First-principles data

Crystal & Space group & System & Functional & Result \\
\hline
Cu4ZrO4 & P-1, triclinic & - & r²SCAN & theoretical density 6.84 g/cm³; atomization energy per atom 5.10 eV/atom; total DOS at the Fermi energy 0.148 per eV per atom \\
TlFeO2 & P21, monoclinic & - & r2SCAN+rVV10 & μ₀M (noncollinearity allowed) 0.00 T; net magnetization per magnetic atom after relaxation of the spin directions 0.00 Bohr magnetons \\
Fe3ScO6 & C2/c, monoclinic & - & HSE06 & formation enthalpy -2.20 eV/atom \\
MnTiTe2 & Pmmn & - & r2SCAN+rVV10 & largest local moment 4.33 Bohr magnetons; magnetisation μ0M 0.00 T; abs((N_↑ − N_↓)/(N_↑ + N_↓)) at EF 0.00 %; energy of the lowest non-ferromagnetic order relative to the ferromagnetic state -98 meV per magnetic atom \\
Ba2Zn4Mn2As2Te5 & I-4m2, tetragonal & - & r2SCAN+rVV10 & bulk elastic modulus 49 GPa \\
Ta3Ru5 & C2/m, monoclinic & NSP calculation & r²SCAN & theoretical Eg 0.00 eV \\
MnZr2Se4 & C2/m & - & r²SCAN & shear modulus μ 38 GPa; Young's modulus of elasticity 95 GPa \\
Bi2MnHfS6 & C2/m, monoclinic & - & PET-OMat, harmonic, on a structure that the potential relaxed and DFT didn't & wavenumber of the lowest-lying q = 0 optical phonon computed with an ML potential (negative for an unstable mode) 34 1/cm; ω_max(Γ) (MLIP, no LO-TO splitting) 330 1/cm; lowest vibrational wavenumber among modes that double the unit cell (machine-learned force field, negative when imaginary) 24 1/cm; most negative phonon frequency (MLIP, 0 if no imaginary modes) 0 1/cm; MLIP maximum phonon frequency 340 1/cm; average phonon frequency from a machine-learning interatomic potential 164 1/cm \\
VCu3P2 & C2/m & - & PET-OMat, harmonic, on a structure that the potential relaxed and DFT didn't & wavenumber of the lowest-lying q = 0 optical phonon computed with an ML potential (negative for an unstable mode) 15 1/cm; ω_max(Γ) (MLIP, no LO-TO splitting) 432 1/cm; lowest vibrational wavenumber among modes that double the unit cell (machine-learned force field, negative when imaginary) -23 1/cm; most negative phonon frequency (MLIP, 0 if no imaginary modes) -23 1/cm; MLIP maximum phonon frequency 436 1/cm \\
Mg3Co9Si16O39(CN)F9 & P1, triclinic & - & r2SCAN+U & shear modulus μ 18 GPa; Young's modulus of elasticity 47 GPa \\
AgRuO(PO4) & C2/m & - & r2SCAN+rVV10 & V/N 11.3 Å³/atom \\
TaOI2Br & C2/m & (001) surface & r2SCAN+rVV10 & surface formation energy 0.13 J m-2 \\